First-principles data

1. GaAl4N2P3 (space group #160), -0.8% biaxial strain in the (10-10) plane: r²SCAN c 43.82 angstrom, crystallographic density D_x 3.070 g/cm³, average nearest-neighbor distance 2.093 angstrom, shortest N–neighbor distance in the first coordination shell 1.859 angstrom, maximum first-shell bond length around nitrogen 2.154 angstrom, out-of-plane strain ε_⊥ for the (10-10) orientation 0.625 %